ZrFe3B2 (space group P6/mmm) by r2SCAN (remark: metallic, and in good metals electrons carry most of the heat) -> bulk over shear modulus 1.79, longitudinal sound speed 6.74 km/s, transverse sound speed 3.81 km/s, mean sound speed 4.24 km/s, Debye temperature 572 K, minimum lattice thermal conductivity 1.6 W/(m K)
K₃Tl₃PtO₈ (space group R3̄m) by r2SCAN -> bulk over shear modulus 2.23, longitudinal sound speed 4.20 km/s, transverse sound speed 2.23 km/s, mean sound speed 2.49 km/s, Debye temperature 293 K, minimum lattice thermal conductivity 0.75 W/(m K)
G-phase Mg₆Ni₁₆Si₇ by r2SCAN (remark: metallic, and in good metals electrons carry most of the heat) -> bulk over shear modulus 1.95, longitudinal sound speed 6.79 km/s, transverse sound speed 3.75 km/s, mean sound speed 4.18 km/s, Debye temperature 541 K, minimum lattice thermal conductivity 1.5 W/(m K)
Mn5Co6Si (space group Immm) by r2SCAN (remark: metallic, and in good metals electrons carry most of the heat) -> bulk over shear modulus 1.67, longitudinal sound speed 6.92 km/s, transverse sound speed 3.99 km/s, mean sound speed 4.43 km/s, Debye temperature 589 K, minimum lattice thermal conductivity 1.7 W/(m K)
HfFeC (space group P6̄2m) by r2SCAN (remark: metallic, and in good metals electrons carry most of the heat) -> bulk over shear modulus 1.52, longitudinal sound speed 5.90 km/s, transverse sound speed 3.49 km/s, mean sound speed 3.87 km/s, Debye temperature 515 K, minimum lattice thermal conductivity 1.4 W/(m K)
Ba3Sn (space group P63/m) by r2SCAN (remark: metallic, and in good metals electrons carry most of the heat) -> bulk over shear modulus 1.65, longitudinal sound speed 2.06 km/s, transverse sound speed 1.19 km/s, mean sound speed 1.32 km/s, Debye temperature 110 K, minimum lattice thermal conductivity 0.19 W/(m K)
C₁₆H₁₀N₄ (space group C2) by r2SCAN+rVV10 -> bulk over shear modulus 2.31, longitudinal sound speed 3.88 km/s, transverse sound speed 2.03 km/s, mean sound speed 2.28 km/s, Debye temperature 323 K, minimum lattice thermal conductivity 1.0 W/(m K)
BaAl4O7 (space group C2/c) by r2SCAN -> bulk over shear modulus 2.13, longitudinal sound speed 7.00 km/s, transverse sound speed 3.76 km/s, mean sound speed 4.20 km/s, Debye temperature 521 K, minimum lattice thermal conductivity 1.4 W/(m K)
W₃O₈ (space group Cmmm) by r2SCAN+U -> bulk over shear modulus 1.93, longitudinal sound speed 7.41 km/s, transverse sound speed 4.10 km/s, mean sound speed 4.57 km/s, Debye temperature 603 K, minimum lattice thermal conductivity 1.7 W/(m K)
ScCr₂B₂ (space group I4/mmm) by r2SCAN (remark: metallic, and in good metals electrons carry most of the heat) -> bulk over shear modulus 2.24, longitudinal sound speed 8.22 km/s, transverse sound speed 4.35 km/s, mean sound speed 4.86 km/s, Debye temperature 658 K, minimum lattice thermal conductivity 1.9 W/(m K)
Sc₃Zr₄Ti (space group Pmm2) by r2SCAN (remark: metallic, and in good metals electrons carry most of the heat) -> bulk over shear modulus 1.96, longitudinal sound speed 5.13 km/s, transverse sound speed 2.83 km/s, mean sound speed 3.15 km/s, Debye temperature 331 K, minimum lattice thermal conductivity 0.75 W/(m K)
rubidium nickel tribromide (space group P6₃/mmc) by r2SCAN+U+rVV10 -> bulk over shear modulus 3.49, longitudinal sound speed 2.55 km/s, transverse sound speed 1.16 km/s, mean sound speed 1.31 km/s, Debye temperature 128 K, minimum lattice thermal conductivity 0.29 W/(m K)